Calculated properties

1. TbRuGa3 [Pm-3m], neutral ruthenium-site vacancy (V_Ru), 30-atom supercell, referenced to the pure elements: MACE-MPA-0 (machine-learned potential) E_form 1.91 eV
2. RbLaSe2 [R-3m], (11-20) surface, 4.4 Å film: r2SCAN+D3(BJ) calculated Eg 3.15 eV
3. ZrNi4Ag [F-43m], neutral zirconium-site vacancy (V_Zr), 24-atom simulation cell: r²SCAN average DOS within approximately ±0.4 eV of the Fermi level 0.876 states/eV per atom, spin polarization near the Fermi level -40.00 %, total spin magnetic moment of the cell 5.42 μB, maximum atom-resolved spin moment 0.410 μB
4. TaMnNi5Rh [Pmmm]: r2SCAN+rVV10 total magnetic moment per atom 0.68 μ_B/atom